Computed values

crystal, symmetry, system, method, remark, result
Al3In4As7, Imm2, -, r2SCAN, -, lattice parameter along the a axis 4.183 Å; lattice constant b 29.42 Å; length of lattice vector c 5.901 Å
Zr4HfC4N (110) surface, I4/mmm, 9.3 Å thick film, PBEsol, -, electronic DOS in a window of about ±0.2 eV centered on the Fermi energy 0.166 states/eV per atom
titanium monofluoride (TiF), -, sheet, r2SCAN+SOC, -, electronic DOS in a window of about ±0.4 eV centered on the Fermi energy 0.407 states/eV per atom
Sn3Ni2RhSc3 (10-10) surface, P-62m, 18.8 Å thick film, PET-OMat-S (machine-learned potential), -, surface energy σ 1.39 J m⁻²
NbAlSrO5, C2/c, "neutral V_Al center, 32-atom host supercell", HISS, -, theoretical HOMO-LUMO gap 1.196 eV; net spin magnetic moment per cell 1 μ_B; maximum site-projected spin moment 0.809 μ_B
ZrYHCl (11-20) surface, R3m, 5.3 Å thick film, PBEsol, -, surface energy σ 0.89 J m⁻²
gallium monochloride (GaCl), C2/m, "sheet, thickness of 4 layers", LDA, -, ionization potential 4.85 eV
Mo2Ta5, R-3m, "Zr_Ta center (next to 4 Mo and 10 Ta), doped with 5% zirconium", PBEsol, -, electronic DOS in a window of about ±0.4 eV centered on the Fermi energy 0.973 states/eV per atom
AuCs5As2, R-3m, "Cd_Au center, substitution level 1/4", HSE06, doubtful: it includes the strain energy of another functional's geometry, energy of substitution 1.18 eV
BaRh2In, P63/mmc, "(10-10) surface, 12.0 Å film", PBEsol+DMFT, -, theoretical energy band gap 0.00 eV
Sc4Ru2ZnGa, R-3m, "(11-20) surface, 11.4 Å film", rev-vdW-DF2, doubtful: it includes the strain energy of another functional's geometry, surface energy σ 1.62 J m⁻²
Cu2RbI3, Pnma, "Tl_Rb center, substitution level 1/8", PET-MAD-S 1.6+D3(BJ) (machine-learned potential), -, energy of substitution 2.12 eV
Ta6Ni7, R-3m, -, MACE-MPA-0 (machine-learned potential), -, formation energy -0.26 eV atom⁻¹
InIr2Zr, I4/mmm, "Sn_In center, substitution level 1/8", r2SCAN+SOC, -, electronic DOS in a window of about ±0.4 eV centered on the Fermi energy 0.262 states/eV per atom
VTa3Ti4N4, I4mm, -, SevenNet-0 (machine-learned potential), -, "Voigt–Reuss–Hill shear modulus 79.54 GPa; isotropic Young's modulus in the Voigt–Reuss–Hill (VRH) scheme 215.0 GPa; frequency of the highest optical mode at Γ in the computed cell 492.4 1/cm; VRH Poisson's ratio 0.351; longitudinal acoustic velocity (polycrystalline average) 6.172 km/s; speed of sound (shear waves, polycrystal) 2.955 km/s"
HfScMg, -, "(100) film, ~8 Å thick", LDA, -, theoretical energy band gap 0.00 eV